crystal & symmetry & method & result \\
\hline
Sr$_2$MgPd$_2$Zn & Ibam, #72 & r2SCAN & nearest-neighbour Pd–Zn distance 2.63 Å; nearest-neighbour Mg–Pd distance 2.70 Å; nearest-neighbour Sr–Pd distance 3.17 Å \\
Sr2RhTiO6 & Fm-3m, #225 & r2SCAN & nearest-neighbour Ti–O distance 1.94 Å; nearest-neighbour Rh–O distance 1.97 Å; nearest-neighbour Sr–O distance 2.76 Å \\